Compound	System	Theory	Remark	Result
carbon incorporated substitutionally at one site in the highest atomic plane of the stepped rhodium (211) surface	C displaced from the lattice site after relaxation	RPBE on rescaled rev-vdW-DF2 geometries	the same calculation in rev-vdW-DF2 missed its lab check on pure metals	C-on-Rh formation energy E_form (chemical potentials: gas-phase CH4 − 2 H2 for C, elemental solid for Rh) 1.66 eV; energy change on moving the impurity to this site from an equivalent site 4.5 Å below the surface -1.89 eV
one Ge atom filling a single Ti vacancy 1.8 Å beneath the Si-terminated (111) facet of TiSi2 (C54)	off-site relaxation of Ge, indices for a cell with a < b < c	RPBE on rescaled rev-vdW-DF2 geometries	the same calculation in rev-vdW-DF2 missed its lab check on pure metals; the clean surface is partly reconstructed	E_sub (Ge replacing Ti, solid Ge and Ti as references) 2.90 eV; energy change on moving the impurity to this site from an equivalent site 4.7 Å below the surface -1.30 eV